Task: estimate the optB88-vdW//rev-vdW-DF2 result for an adlayer of atomic P on Rh(111) (1.01 nm² cell) (remark: the surface itself rearranges; lies above a mixture of thinner and denser layers in rev-vdW-DF2).
Answer: adsorbate formation energy averaged over the layer, 17.9 nm⁻², with chemical potentials set by PH3(g) and H2(g) -0.76 eV

Q: What does r2SCAN+rVV10//rev-vdW-DF2 give for an adlayer of NH2 on Co/Si-terminated CoSi2(110) (1.21 nm² cell) (remark: not checked against measurements; the surface itself rearranges; at best metastable in rev-vdW-DF2)?
A: The adsorbate formation energy averaged over the layer, 14.0 nm⁻², with chemical potentials set by NH3(g) and H2(g) is -0.32 eV.

Task: estimate the optB88-vdW//rev-vdW-DF2 result for an adlayer of acac on Si-terminated NiSi2(111) (1.15 nm² cell, acac: acetylacetonate) (remark: not checked against measurements).
Answer: mean energy of formation per adspecies at a surface density of 0.9 nm⁻², relative to CH4(g), H2O(g) and H2(g) 3.78 eV, mean energy of formation per adspecies at a surface density of 1.7 nm⁻², relative to CH4(g), H2O(g) and H2(g) 3.79 eV, mean energy of formation per adspecies at a surface density of 2.6 nm⁻², relative to CH4(g), H2O(g) and H2(g) 3.93 eV, mean energy of formation per adspecies at a surface density of 3.5 nm⁻², relative to CH4(g), H2O(g) and H2(g) 4.06 eV, mean energy of formation per adspecies at a surface density of 4.3 nm⁻², relative to CH4(g), H2O(g) and H2(g) 4.12 eV and mean energy of formation per adspecies at a surface density of 5.2 nm⁻², relative to CH4(g), H2O(g) and H2(g) 4.30 eV

Q: What does r2SCAN+rVV10//rev-vdW-DF2 give for atomic carbon adsorbed as a layer on Si-terminated Mo3Si(110) (1.35 nm² surface supercell) (remark: not checked against measurements; lies above a mixture of thinner and denser layers in rev-vdW-DF2)?
A: The adsorbate formation energy averaged over the layer, 3.0 nm⁻², with chemical potentials set by CH4(g) and H2(g) is 2.69 eV.

Q: What does optB88-vdW//rev-vdW-DF2 give for CH/Al3Sc(111), Al/Sc-terminated surface (1.16 nm² surface supercell) (remark: not checked against measurements)?
A: The adsorbate formation energy averaged over the layer, 0.9 nm⁻², with chemical potentials set by CH4(g) and H2(g) is 1.26 eV and the adsorbate formation energy averaged over the layer, 3.4 nm⁻², with chemical potentials set by CH4(g) and H2(g) is 1.06 eV.

Q: What does r2SCAN+rVV10//rev-vdW-DF2 give for an adlayer of SiCl on Mo(110) (1.12 nm² cell) (remark: lies above a mixture of thinner and denser layers in rev-vdW-DF2)?
A: The mean energy of formation per adspecies at a surface density of 11.6 nm⁻², relative to SiH4(g), HCl(g) and H2(g) is -1.82 eV.

Task: estimate the rev-vdW-DF2 result for an adlayer of Me-amd on Al-terminated RuAl(100) (1.61 nm² cell, Me-amd: N,N'-dimethylacetamidinate) (remark: not checked against measurements).
Answer: mean energy of formation per adspecies at a surface density of 0.6 nm⁻², relative to CH4(g), NH3(g) and H2(g) 2.09 eV, mean energy of formation per adspecies at a surface density of 1.2 nm⁻², relative to CH4(g), NH3(g) and H2(g) 2.06 eV, mean energy of formation per adspecies at a surface density of 1.9 nm⁻², relative to CH4(g), NH3(g) and H2(g) 2.07 eV, mean energy of formation per adspecies at a surface density of 2.5 nm⁻², relative to CH4(g), NH3(g) and H2(g) 2.05 eV, mean energy of formation per adspecies at a surface density of 3.1 nm⁻², relative to CH4(g), NH3(g) and H2(g) 2.17 eV and mean energy of formation per adspecies at a surface density of 3.7 nm⁻², relative to CH4(g), NH3(g) and H2(g) 2.43 eV

Task: estimate the optB88-vdW//rev-vdW-DF2 result for an atomic Br overlayer on the Al-terminated γ-TiAl(110) surface (1.37 nm² surface supercell) (remark: not checked against measurements; the surface itself rearranges; at best metastable in rev-vdW-DF2; may be far too high, as forms that rebuild the surface were set aside).
Answer: average formation energy per adsorbate at a coverage of 9.5 nm⁻², relative to gas-phase Br2 -1.87 eV

Task: estimate the r2SCAN+rVV10//rev-vdW-DF2 result for NiSi(111) (Ni/Si-terminated) with an acac adlayer (1.16 nm² cell, acac: acetylacetonate) (remark: not checked against measurements; lies above a mixture of thinner and denser layers in rev-vdW-DF2).
Answer: mean energy of formation per adspecies at a surface density of 3.5 nm⁻², relative to CH4(g), H2O(g) and H2(g) 4.44 eV

Q: What does optB88-vdW//rev-vdW-DF2 give for adsorbed CH3C on the Al-terminated (001) surface of θ-CuAl2 (1.46 nm² surface supercell) (remark: not checked against measurements; the surface itself rearranges; lies above a mixture of thinner and denser layers in rev-vdW-DF2)?
A: The adsorbate formation energy averaged over the layer, 4.1 nm⁻², with chemical potentials set by CH4(g) and H2(g) is 1.29 eV and the adsorbate formation energy averaged over the layer, 6.2 nm⁻², with chemical potentials set by CH4(g) and H2(g) is 1.44 eV.

Task: estimate the r2SCAN+rVV10//rev-vdW-DF2 result for an adlayer of Cp on Si-terminated TiSi(210) (axes b < c < a) (0.97 nm² cell) (remark: not checked against measurements).
Answer: adsorbate formation energy averaged over the layer, 1.0 nm⁻², with chemical potentials set by CH4(g) and H2(g) 5.38 eV

Task: estimate the RPBE//rev-vdW-DF2 result for Cp/W(110) (1.14 nm² surface supercell) (remark: not checked against measurements).
Answer: adsorbate formation energy averaged over the layer, 0.9 nm⁻², with chemical potentials set by CH4(g) and H2(g) 5.33 eV, adsorbate formation energy averaged over the layer, 1.8 nm⁻², with chemical potentials set by CH4(g) and H2(g) 5.39 eV and adsorbate formation energy averaged over the layer, 3.5 nm⁻², with chemical potentials set by CH4(g) and H2(g) 5.61 eV